Simulation summary

(-111) face of monoclinic-phase HfO2 hydroxylated to 2.3 terminal and 2.3 bridging OH nm⁻² with 2.3 coadsorbed H2O nm⁻², surface Hf atom (bonded to 6 O, and to S of the adsorbate; 2.0 Å below the adsorbate-free surface's top heavy atom) beside intact adsorbed EtSH, adsorption density 0.76 nm⁻²
functional: r2SCAN+rVV10
shortest Hf-O bond distance: 2.04 Å
longest Hf-O bond distance: 2.21 Å
r(Hf_surf–S_ads): 2.87 Å